DFT results

Calculations on Sr3As4 (Fdd2) with HSE06 + spin-orbit coupling yield a σaa/τ at zero doping and T = 600 K of 0.00016 ×10¹⁸ per Ω m s, a σaa/τ at zero doping and T = 900 K of 0.011 ×10¹⁸ per Ω m s, an intrinsic b-axis conductivity per unit relaxation time (σb/τ) at T = 600 K of 0.00012 ×10¹⁸ per Ω m s, an intrinsic b-axis conductivity per unit relaxation time (σb/τ) at T = 900 K of 0.0087 ×10¹⁸ per Ω m s, an undoped conductivity σ along lattice vector c divided by scattering time τ at 600 K of 0.00016 ×10¹⁸ per Ω m s and an undoped conductivity σ along lattice vector c divided by scattering time τ at 900 K of 0.012 ×10¹⁸ per Ω m s.
Calculations on orthorhombic Sr3P4 (Fdd2, no. 43) with r²SCAN+rVV10 yield an rms vibrational amplitude of strontium along a single axis at T = 298 K of 0.098 angstrom and an rms vibrational amplitude of phosphorus along a single axis at T = 298 K of 0.095 angstrom.
With r²SCAN, we obtain for tetragonal Mg2SnSiN4 (I-42m, no. 121) an ε∞ of 4.94, an ionic permittivity of 4.00, a refractive index of 2.22, a birefringence of 0.175, a below-gap reflectance of 0.144 and an electronic contribution to the polarizability of 13.1 Å³ per formula unit.
Calculations on LuV6Sn6 (P6/mmm) with PBEsol + spin-orbit coupling yield a ρa(300 K) of 68 micro-ohm cm and a c-axis resistivity at 300 K of 160 micro-ohm cm.